Simulation summary

ZrTiTa$_{4}$Si$_{12}$ (space group P2, no. 3)
functional: GGA-PBE
mean density of states in a window of roughly ±0.4 eV centred on E$_{F}$: 0.259 states/eV per atom

Mn2VMoO8 (space group C2/m)
functional: PBE+U
V/N: 14 Å3/atom